The point defect S_Pt in face-centered cubic platinum was studied in PBEsol (remark: it may have changed its form; this method missed its lab check), where its ΔEf at -2% biaxial strain in the (111) plane, lowest-energy defect orientation equals 9 meV and its formation enthalpy change with uniaxial loading along [100] to -1% strain, for the preferred defect orientation equals -17 meV.